First-principles data

Formula & Space group & Case & measured & Method & Remark & Result \\
\hline
monoclinic Zr$_{6}$CN$_{5}$ & C2/m, no. 12 & +1.5% biaxial strain in the (010) plane, other dimensions held & - & DFT (PBE) & - & theoretical band gap 0.00 eV \\
tetragonal Ta$_{2}$O$_{5}$ (tantalum oxide) & I4/mmm, no. 139 & - & Ta2O5 (β, orthorhombic): formation enthalpy = -2045.3 kJ/mol, or -3.0283 eV/atom & DFT (PBE) & - & formation energy -2.74 eV/atom \\
tetragonal ScZrRu$_{3}$Ni$_{3}$ intermetallic & P$\bar{4}$m2, no. 115 & +1.6% uniaxial strain along [110] & - & DFT (PBEsol) & - & lattice constant a 3.874 Å; lattice constant c 7.323 Å; density 9.302 g/cm³; mean distance to the nearest neighbour 2.646 Å; shortest distance from Zr to its first shell of neighbours 2.688 Å; longest distance from Zr to its first shell of neighbours 2.760 Å \\
tetragonal Li$_{4}$AsH & I4$_{1}$/a, no. 88 & - & - & DFT (PBEsol) & - & lowest optical phonon at the zone centre (negative if imaginary) 70.05 cm⁻¹; mean electronic relative permittivity 7.427; long-wavelength refractive index (mean over directions) 2.725 \\
CuAu-ordered AlGaN$_{2}$ & - & - & - & HSE06 hybrid DFT & - & theoretical band gap 4.13 eV \\
tetragonal WSe$_{3}$ (tungsten selenide) & P4/ncc, no. 130 & -1.5% biaxial strain in the (001) plane, other dimensions held & - & optB88-vdW & - & electron effective mass 0.33 m_e \\
monoclinic Nb$_{2}$W$_{2}$Se$_{7}$Te & Pm, no. 6 & -3% biaxial strain in the (001) plane & - & r²SCAN+D3(BJ) & - & lattice constant a 5.727 Å; lattice constant b 3.306 Å; lattice constant c 13.21 Å; density 8.191 g/cm³; mean distance to the nearest neighbour 2.548 Å; strain normal to the (001) plane 1.298 % \\
cubic SiSn & Pm$\bar{3}$m, no. 221 & - & - & GFN1-xTB (tight binding) & - & volume 17.2 Å³/atom \\
cubic InN (indium nitride) & F$\bar{4}$3m, no. 216 & -2.4% biaxial strain in the (001) plane, other dimensions held & - & DFT (PBEsol) & - & energy relative to the unstrained cell 18.30 meV/atom; mean in-plane stress, positive in tension -7.848 GPa \\
CdZn3Se4 & P3m1 & - & - & PET-MAD-S 1.6 (machine-learned potential) & - & bulk modulus 56 GPa \\
LiMgAuSn & F-43m & - & - & vdW-DF-cx & without LO-TO splitting & highest zone-center phonon 310 cm-1 \\
trigonal RuCo$_{2}$ intermetallic & P$\bar{3}$m1, no. 164 & on the lattice of RuIr2 & - & DFT (PBE) & - & density of states within about 0.2 eV of the Fermi level 1.667 states/eV per atom; mean Fermi velocity 2.661 10⁵ m/s; spin polarisation near the Fermi level -34.12 %; largest spin moment on one atom 1.909 μB \\
Pt2Ni2GeSi3 & Pm & -0.8% biaxial strain in the (100) plane & - & DFT (PBE) & - & lattice constant a 5.426 Å; lattice constant b 3.503 Å; lattice constant c 5.932 Å; density 9.783 g/cm³; mean distance to the nearest neighbour 2.366 Å; shortest distance from Ni to its first shell of neighbours 2.302 Å \\
trigonal Cd$_{4}$As$_{2}$S & P3m1, no. 156 & -1% biaxial strain in the (0001) plane & - & DFT (PBEsol) & - & lattice constant a 4.408 Å; lattice constant c 11.72 Å; density 5.317 g/cm³; mean distance to the nearest neighbour 2.510 Å; shortest distance from As to its first shell of neighbours 2.465 Å; longest distance from As to its first shell of neighbours 2.897 Å \\
tetragonal In$_{3}$PAs$_{2}$ & I$\bar{4}$m2, no. 119 & - & - & DFT-LDA & - & elastic constant C44 39.13 GPa; Poisson's ratio (Hill average) 0.297; Vickers hardness (empirical estimate) 4.457 GPa; longitudinal speed of sound in a polycrystal 4.335 km/s; transverse speed of sound in a polycrystal 2.329 km/s; elastic Debye temperature 259.0 K \\
trigonal InGa$_{7}$Te$_{8}$ (indium gallium telluride) & P3m1, no. 156 & - & - & SevenNet-0+D3(BJ) (machine-learned potential) & - & volume 30.5 Å³/atom \\